PBEsol gives Ba1 Po3 S1 Sr5 Te2 [#8] a lowest optical phonon at the zone centre (negative if imaginary) of 36.42 cm⁻¹.

PET-OMat-S+D3(BJ) (machine-learned potential) predicts that Al6 In1 Sb7 [#160] has a lowest optical phonon at the zone centre (negative if imaginary) of 24.67 cm⁻¹.

PBEsol gives Cs2PbZn2Se3S [Cm] a lowest optical phonon at the zone centre (negative if imaginary) of 38.71 cm⁻¹, a mean electronic relative permittivity of 6.459 and a long-wavelength refractive index (mean over directions) of 2.541.

r2SCAN gives NaCl-type magnesium telluride ((111) in-plane biaxial strain of +4.5%) a lowest optical phonon at the zone centre (negative if imaginary) of 102.3 cm⁻¹.

PBEsol predicts that TeO2 [Fdd2] (at 5 GPa) (remark: doubtful: it relaxed to a cell whose proportions differ from the given one's by over 8%) has a lowest optical phonon at the zone centre (negative if imaginary) of 143.1 cm⁻¹.

r2SCAN predicts that Ca1 Li1 P1 [#194] has a lowest optical phonon at the zone centre (negative if imaginary) of 109.4 cm⁻¹.

r2SCAN predicts that Br4 Hg1 Pb1 Tl2 [#12] ((010) in-plane biaxial strain of -1.5%) has a lowest optical phonon at the zone centre (negative if imaginary) of 18.51 cm⁻¹, a mean electronic relative permittivity of 5.335 and a long-wavelength refractive index (mean over directions) of 2.310.

r2SCAN gives As2 Ca2 Sr1 [#164] (+2.4% (0001) biaxial strain, out-of-plane dimension fixed) a lowest optical phonon at the zone centre (negative if imaginary) of 88.37 cm⁻¹, a mean electronic relative permittivity of 6.463, a long-wavelength refractive index (mean over directions) of 2.542 and a birefringence (extraordinary less ordinary index) of 0.083.